| Compound | Theory | Voigt–Reuss–Hill shear modulus [GPa] | Hill Young's modulus E$_H$ [GPa] | Elastic tensor component C$_{11}$ [GPa] | Elastic tensor component C$_{12}$ [GPa] | Elastic tensor component C$_{44}$ [GPa] | Polycrystalline Poisson's ratio ν (Hill average) |
|---|---|---|---|---|---|---|---|
| inverse perovskite Ca$_3$SnO | DFT (PBE) | 45.55 | 107.0 | 106.8 | 28.77 | 50.51 | 0.174 |